Simulation summary

Within HSE06, NiZnC4N4 (P42/mcm, #132) (at a pressure of 3 GPa) is found to have a cell volume per atom of 17 Å³ per atom. Within HSE03, CrCo2PdN (P4/mmm, #123) (under uniaxial strain of +2.4% in the [001] direction) is found to have a computed VBM–CBM gap of 0.0 eV. MnFeCo3Ni3 (C2/m, #12) was studied in MEAM (force field), where its cell volume per atom equals 11 Å³ per atom. Within MACE-MPA-0+D3(BJ) (machine-learned potential), AlO (P41212, #92) (in the GaO lattice) is found to have a compression modulus of 82 GPa. V2InN (R3m) was studied in PET-OMAD-S (machine-learned potential), where its formation energy equals -0.7 eV atom⁻¹. CeCoNiAs2 (P4/nmm) was studied in MACE-MPA-0 (machine-learned potential), where its formation energy equals -0.8 eV atom⁻¹. W3Se4Te2 (P3m1, #156) (at a pressure of 3 GPa) was studied in MN15, where its computed min. direct gap equals 2.539 eV. ordered W0.5Mo0.5Se0.75Te1.25 (Cm, #8) (at a pressure of 4 GPa) was studied in B3PW91, where its computed min. direct gap equals 1.843 eV. Cr2FeGaN (P4/mmm, #123) was studied in PET-OMat-S (machine-learned potential), where its compression modulus equals 155 GPa. Within r2SCAN, Ca2WSeO8 (P2/c, #13) is found to have a reciprocal of the direction-averaged inverse hole effective mass of 2.348 m_0. Within HSE12, CoPd4In3 (P2/m) is found to have a computed VBM–CBM gap of 0.0 eV. Ba4IrS6 (R-3c, #167) was studied in MACE-MPA-0 (machine-learned potential), where its compression modulus equals 36 GPa. Cr4GeC2As (P-6m2, #187) was studied in r2SCAN, where its unit-cell parameter a equals 3.043 Å, its c-axis length equals 11.83 Å, its density equals 6.641 g cm⁻³ and its mean NN distance equals 2.185 Å. InGa2NAs2 (Imm2) was studied in r²SCAN+D3(BJ), where its N(E) within ~0.2 eV of E_F equals 0.045 states/eV per atom. Within PBEsol, ordered GaAsSe1.5Te1.5 (P2/m, #10) is found to have a cell volume per atom of 24 Å³ per atom. Within PET-OMat-S (machine-learned potential), TiPd2CoSi4 (Pm, #6) is found to have an isotropic shear modulus μ (Hill approximation) of 45.56 GPa, a Hill Young's modulus E_H of 122.0 GPa, a ν (Hill average) of 0.339, a v_L (polycrystal) of 5.404 km/s, a transverse elastic wave velocity in the polycrystal of 2.669 km/s and an elastic-constant Debye temperature T_D of 369.9 K.